formula  space group  system  method  remark  result
ordered Sn0.25Ge0.625Si0.125  #6  -  TM  -  DOS within ~0.4 eV of E_F 0.076 states/eV per atom
Hf6GeAs2  #189  (10-10)-oriented surface, 18.7 Å film  r2SCAN meta-GGA  -  ⟨d_NN⟩ 2.742 Å; separation of the film's two opposite outermost atomic planes 17.14 Å; minimum interatomic distance 2.645 Å
BaSiSe3  C2/m  As substituting for Se (3-fold site), 4.17% As  HSE06 hybrid DFT  -  calculated highest occupied to lowest unoccupied eigenvalue gap 1.487 eV; total magnetization of the cell 1 Bohr magnetons; maximum atom-resolved spin moment 0.373 Bohr magnetons
Zr4MoIr3  #139  -  r2SCAN meta-GGA  -  DOS within ~0.4 eV of E_F 0.442 states/eV per atom
ScHfTe4  #10  two-dimensional crystal, 1 layer  r2SCAN meta-GGA  -  WF 5.76 eV
TiTa2Nb6  #12  (001)-oriented surface, 20.1 Å film  HSE06 hybrid DFT  doubtful: it includes the strain energy of another functional's geometry  surface formation energy 2.72 J m-2
ordered Sn0.2Ge0.8S0.8Se0.2  #8  neutral sulfur vacancy defect (Vac_S) (site 4 of 4), 30-atom cell  HISS  -  calculated largest gap near E_F 0.593 eV; calculated highest occupied to lowest unoccupied eigenvalue gap 0.593 eV
MgLa2IrO6  P21/c  (010) surface, 8.4 Å film  DFT (PBEsol)  -  calculated bandgap energy 0.00 eV